Calculated properties

According to r2SCAN+SOC, Hf4TiMo in Amm2 (at 2 GPa) has a near-Fermi-level density of states (DOS, window half-width ≈ 0.2 eV) of 1.050 states/eV per atom.
According to r2SCAN+D3(BJ), C10H6Cl2N2S2 in P-1 (at 4 GPa) has a calculated minimum direct energy gap of 2.325 eV.
According to PET-OMat-S (machine-learned potential), W₂Mo₂CrC₅ in Cm, monoclinic has a bulk modulus K of 348 GPa.
At the DFT (PBEsol) level, K₃SbO₄ in P-43n, cubic (-4.5% isotropic strain within the (001) plane) shows a m_e* of 0.49 m_0.
At the PBEsol+SOC level, Cu2MnSiS3Se in Cm shows a maximum local spin moment of 4.207 Bohr magnetons and a largest magnitude of the atomic orbital moment μ_L of 0.005 Bohr magnetons.
According to HSE06+D3, Bi₄Te₄SeS in P2/m, monoclinic (-2.25% [010] uniaxial strain) has a cell parameter a of 7.422 angstrom, a b-axis length of 4.166 angstrom, a unit-cell parameter c of 10.61 angstrom, a density of 7.610 g cm⁻³, an average nearest-neighbor distance of 3.010 angstrom and a d_min(Bi–first shell) of 2.995 angstrom.
At the DFT-LDA level, C₂H₆N₄Se₂ in P2₁/c, monoclinic (+1.5% biaxial (001) strain at constant perpendicular cell length) shows a m_e* of 3.42 m_0.
At the r2SCAN meta-GGA level, Ga₄NP₃ in P3m1, trigonal (-1% [1-100] uniaxial strain) shows an average volume per atom of 17.9 Å³ per atom.